Calculated properties

compound  symmetry  system  theory  result
Pt₂Ta  Cmcm  -  WC  energy of formation -0.8 eV per atom
ordered In₀.₅Ga₀.₅S₀.₂₅Se₀.₇₅  Pm  biaxially strained by -2% in the (001) plane  r2SCAN+D4  volume 26 Å³ per atom
ordered Mg₀.₂Cd₀.₈Te  I4̄m2  -  LDA  computed band gap 0.9 eV
CsRbHfCl2I4  Cm  -  MS0  hole mass (harmonic mean over directions) 1.513 m_e; energy of mixing from Rb2HfCl2I4 and Cs2HfCl2I4 in the C2/m structure 1.411 meV/atom